Calculations on a surface Ta atom (bonded to 10 Ta, and to Mo and Cl of the adsorbate; level with the adsorbate-free surface's top heavy atom) beside reacted MoCl5 (split into Mo (on Ta) and 5 × Cl (on Ta)) on pristine Ta(110) (adsorbate coverage of 0.81 per nm²) with PBEsol ΔSCF on r2SCAN+rVV10 geometries (remark: its lab check passed, but had no case like this; other products may be lower) yield a BE(Ta 4f7/2) relative to the Fermi edge with single-line experimental calibration of 21.88 eV and a Ta 4f7/2 relative binding energy (substrate line set to zero) of 0.32 eV.